DFT results

[r2SCAN+rVV10] VGaF₃ in Pm3̄m, no. 221: total magnetic moment per atom = 0.00 μB per atom
[MACE-MPA-0 (machine-learned potential)] V2PdAuNi8 in P-4m2: C44 = 99.95 GPa, νH = 0.315, polycrystalline longitudinal sound velocity = 5.806 km s⁻¹, transverse acoustic velocity vT in polycrystalline form = 3.016 km s⁻¹, θD from elastic constants = 434.8 K
[r2SCAN meta-GGA] Ga₅NPAs₃ in P1, no. 1, P1 order with 45% unlike pairs: average electron effective mass = 0.06 m_e
[r2SCAN meta-GGA] In₄NP₂As in C2, no. 5: volume per atom = 23.3 Å³ per atom